Computed values

At the DFT (r2SCAN) level, Mg4In5Ga (space group #123) shows a bare conduction-electron plasma energy Ep of 7.88 eV, a smallest principal value of unscreened ħω_p of 6.56 eV, an energy of the lowest-lying plasmon of 11.66 eV, a plasmonic quality factor −ε1/ε2 at 633 nm of 1.8, a fraction of incident sunlight absorbed by an opaque specimen of 14 % and a visible transmittance T_vis at a film thickness of 10 nm of 14 %. At the DFT (r2SCAN) level, Zr2Ti5Ni2Zn (space group #127) shows an interband imaginary permittivity ε″ at 0.5 eV of 72, an interband imaginary permittivity ε″ at 0.75 eV of 54, an interband imaginary permittivity ε″ at 1 eV of 43, an interband imaginary permittivity ε″ at 1.25 eV of 35, an interband imaginary permittivity ε″ at 1.5 eV of 29 and an interband imaginary permittivity ε″ at 2 eV of 24. According to r2SCAN+U, Sr2MnWO6 (space group #14) has an electric field gradient Vzz at Sr of -3.96 ×10²¹ V/m², an asymmetry parameter of the electric field gradient at Sr of 0.66, an unsigned quadrupole coupling constant (QCC) of Sr of 29.2 MHz, a highest NQR transition frequency for Sr of 4.69 MHz, an electric field gradient Vzz at Mn of 0.46 ×10²¹ V/m² and an asymmetry parameter of the electric field gradient at Mn of 0.28. According to r2SCAN+rVV10, K2TeSe3 (space group P21/c) has a volume per atom of 34.5 A^3/atom. According to DFT (r2SCAN), TaCoSi (space group #11) has a DOS at the Fermi level (SOC included) of 0.33 per eV per atom and a cohesive energy including spin-orbit coupling of 6.23 eV atom⁻¹. According to r2SCAN+rVV10, Ba2SrAg3Bi4 (space group #115) has an unsigned quadrupole coupling constant (QCC) of Sr of 14.2 MHz and a highest NQR transition frequency for Sr of 2.36 MHz. According to DFT (r2SCAN), MgRhGa (space group #107) has an electric field gradient Vzz at Ga of -0.76 ×10²¹ V/m², an asymmetry parameter of the electric field gradient at Ga of 0.00, an unsigned quadrupole coupling constant (QCC) of Ga of 3.14 MHz and a highest NQR transition frequency for Ga of 1.57 MHz. At the DFT (r2SCAN) level, Ca2RhGa3 (space group #166) shows a CIELAB lightness L* of 79, a redness (a*) of 4, a b* coordinate in CIELAB colour space of 5 and a CIELAB chroma C* of 6. At the r2SCAN+rVV10 level, C14H10O4S2 (space group C2/c) shows an average QTAIM atomic volume of C of 9.8 Å³, an average QTAIM atomic volume of H of 5.3 Å³, an average QTAIM atomic volume of O of 16.1 Å³ and an average QTAIM atomic volume of S of 25.1 Å³. According to DFT (r2SCAN), MoMnFeAl (space group #216) has a shear modulus μ of 92.0 GPa, a Young's modulus of elasticity of 229 GPa, a ν of 0.25, a calculated density of 7.23 g cm⁻³, a bulk modulus (K) of 150 GPa and an elastic anisotropy (universal index) of 0.73. At the r2SCAN+rVV10 level, C18H15FN2O2 (space group P-1) shows a volume per atom of 9.4 A^3/atom. At the hybrid DFT (HSE06) level, Sr2(O2)Br3 (space group C2/m) shows a largest sphere-integrated O moment magnitude of 0.32 μ_B. At the r2SCAN+rVV10 level, Tl2CeI4Br2 (space group #12) shows an average QTAIM atomic volume of Tl of 34.9 Å³, an average QTAIM atomic volume of Ce of 19.5 Å³, an average QTAIM atomic volume of I of 46.6 Å³ and an average QTAIM atomic volume of Br of 38.7 Å³. At the DFT (r2SCAN) level, V6NiSb (space group #200) shows a d ln μ/d ln V of the magnetic moment μ of 1.19 and a bulk modulus (K) of 188 GPa. According to r2SCAN+U+rVV10 shifted to the HSE06 gap, Rb2LiVBr6 (space group C2/m) has a refractive index in the long-wavelength limit of 1.85, an ion-clamped dielectric constant of 3.42, an index of refraction n for 589 nm light of 1.91, an optical anisotropy Δn in the long-wavelength limit of 0.022, a birefringence at a wavelength of 589 nm of 0.034 and an Abbe number (νd) of 14. At the DFT (r2SCAN) level, Ti2CrMn5B2 (space group #127) (remark: metallic, and in good metals electrons carry most of the heat) shows a bulk-to-shear modulus ratio of 1.18, a longitudinal sound velocity of 6.66 km/s, a transverse speed of sound of 4.20 km/s, an average sound speed v_avg of 4.62 km/s, a Debye temperature θD of 612 K and an amorphous limit of the lattice thermal conductivity of 1.7 W m⁻¹ K⁻¹.